Computed values

formula & system & theory & result \\
\hline
the reaction CCHCHCHC(C)CHC* → CCHC(C)CHCHCC* + H* on Ru(0001) precovered with 2.0 CN per nm² & 1.02 nm² cell & rev-vdW-DF2 & length of the breaking C-H bond in the transition state 1.48 Å; imaginary frequency of the transition state (magnitude, rigid slab) 867 cm⁻¹; net Bader charge of the adsorbate at the transition state -1.43 e; ZPE(TS) − ZPE(reactant state) -0.20 eV \\
elementary step cyclo[C(CH$_{3}$)CH$_{2}$CH$_{2}$CH$_{2}$CH$_{2}$]* → cyclo[C(CH$_{3}$)CH$_{2}$CH$_{2}$CH$_{2}$CH]* + H* on the Rh(211) surface & - & rev-vdW-DF2 & length of the breaking C-H bond in the transition state 1.44 Å; imaginary frequency of the transition state (magnitude, rigid slab) 491 cm⁻¹; net Bader charge of the adsorbate at the transition state 0.01 e; ZPE(TS) − ZPE(reactant state) -0.07 eV \\
the reaction CHC(O)O* + O* → CC(O)O* + OH* on Mo(110) & - & rev-vdW-DF2 & length of the breaking C-H bond in the transition state 1.51 Å; hydrogen-oxygen distance in the activated complex (bond being formed) 1.21 Å; imaginary frequency of the transition state (magnitude, rigid slab) 1415 cm⁻¹; net Bader charge of the adsorbate at the transition state -2.54 e; ZPE(TS) − ZPE(reactant state) -0.11 eV \\
CCH$_{2}$CHC + O → CCHCHC + OH reaction with all species adsorbed on Ir(211) & - & rev-vdW-DF2 & length of the breaking C-H bond in the transition state 1.43 Å; hydrogen-oxygen distance in the activated complex (bond being formed) 1.23 Å; imaginary frequency of the transition state (magnitude, rigid slab) 1476 cm⁻¹; net Bader charge of the adsorbate at the transition state -1.14 e; ZPE(TS) − ZPE(reactant state) -0.14 eV \\